crystal, symmetry, case, method, remark, ionization potential [eV], experimental value
(101)-oriented tetragonal PdNa₂Cl₄ surface, "P4/ncc, #130", "Cl termination above Cl, from the bulk band edges", HSE, -, 7.3, -
(001)-oriented monoclinic MnBa₂O₃ surface, "C2/c, #15", "O termination above Ba, from the bulk band edges", r2SCAN+U, -, 3.6, -
(152)-oriented orthorhombic ordered Cd₀.₆Zn₀.₄Te₀.₂Se₀.₈ surface, "Imm2, #44", "CdZn₂TeSe₃ termination above Cd₂Se, from the bulk band edges", HSE, -, 5.7, -
(110)-oriented orthorhombic LiNa₃P₂O₇ surface, "C222₁, #20", "Na termination above O (out of LiO), Li (out of LiO), O and NaPO, from the bulk band edges", HSE, -, 6.8, -
(111)-oriented cubic BiNiDy surface, "F-43m, #216", "Bi termination above Ni, from the bulk band edges", HSE, 4f levels left out, 4.7, -
(101)-oriented tetragonal SnGa₄Sb₂Se surface, "I-42m, #121", "Ga termination above Se, from the bulk band edges", HSE, -, 4.6, -
ErPtSb, F-43m, "(311) surface, ending in half a plane of Er over Sb, from the bulk band edges", r²SCAN, 4f levels left out, 3.2, -
(010)-oriented orthorhombic BeZn₂O₃ surface, "Imm2, #44", "Zn termination above O, from the bulk band edges", HSE, -, 6.8, -
(101)-oriented tetragonal MoMnSr₂O₆ surface, "I4/m, #87", "half a plane of Mn termination above O, from the bulk band edges", r2SCAN+U, -, 3.1, -
La4N2Se3, C2/c, "(101) surface, ending in N over LaSe, from the bulk band edges", r2SCAN+rVV10, -, 4.4, -
(100)-oriented B3 ZnO surface, -, "half a plane of Zn termination above O, from the bulk band edges", r²SCAN, -, 5.4, ZnO (P63mc): ionisation energy 7.82 eV (photothreshold)
(100)-oriented tetragonal CsSbClF₃ surface, "I-42m, #121", "2 F termination above Sb₂Cl, half a plane of F, half a plane of F and Cs₄Cl₂, from the bulk band edges", HSE, -, 8.0, -
(100)-oriented triclinic V₂LuO₆ surface, "P-1, #2", "O termination above O and V, from the bulk band edges", r2SCAN+U, -, 6.7, -
(100)-oriented orthorhombic Nb₂MgS₄ surface, "Pnnm, #58", "2 S termination above MgNb₂, from the bulk band edges", r²SCAN, -, 4.8, -
(001)-oriented wolframite-type TaInO₄ surface, -, "O termination above O and InTa, from the bulk band edges", HSE, -, 8.3, -
La3BiSe6, Cmc21, "(110) surface, ending in Se over La, from the bulk band edges", HSE, -, 5.6, -
Bi2NiMnO6, P21/c, "(001) surface, ending in BiO over O, from the bulk band edges", r2SCAN+U, -, 5.0, -
(110)-oriented monoclinic WO₉S₂ surface, "P2₁/c, #14", "2 O (out of 3 O) termination above O, O (out of 3 O) and OS, from the bulk band edges", r2SCAN+rVV10, -, 9.3, -
(110)-oriented orthorhombic ordered Mg₀.₂₅Hg₀.₇₅Te surface, "Pmn2₁, #31", "HgTe termination above HgTe, HgTe and MgTe, from the bulk band edges", r2SCAN+rVV10, -, 5.3, -
(10-1)-oriented monoclinic MoO₃ surface, "Pc, #7", "half a plane of O termination above O, from the bulk band edges", HSE, -, 9.2, MoO3 (Pnma): ionisation energy 9.5 eV
Sr2CaTeO6, P21/c, "(10-1) surface, ending in O over O, from the bulk band edges", HSE, -, 7.1, -
(10-11)-oriented rhombohedral Sr₃NaSbO₆ surface, "R-3c, #167", "half a plane of NaSr termination above O, from the bulk band edges", r²SCAN, -, 4.6, -
Cs4B9S9, P-1, "(1-10) surface, ending in S over Cs, from the bulk band edges", HSE, -, 5.5, -
(010)-oriented monoclinic YSrBS₄ surface, "P2₁/m, #11", "S termination above SrYBS₂, from the bulk band edges", r²SCAN, -, 5.8, -